Computed values

1. KLaTi2O6 [Amm2], at 2 GPa: PBE V/N 12.1 A^3/atom
2. α-PtO2 [P-3m1], +1.2% biaxial strain in the (0001) plane: PET-MAD-S 1.6+D3(BJ) (machine-learned potential) lowest ω_opt(Γ) (< 0 if imaginary) 490.8 cm⁻¹